compound & case & method & remark & ¹⁷O quadrupolar coupling constant C_Q [MHz] \\
\hline
melt-quenched amorphous InGaZnO4 (quench rate 270 K/ps) & O atom (bonded to 1 In, 1 Ga and 2 Zn at 1.86 to 2.31 Å), melt-quench model no. 8, without defects & LAK on r2SCAN geometries & such values missed their lab check; a learned potential made the glass & -2.95 \\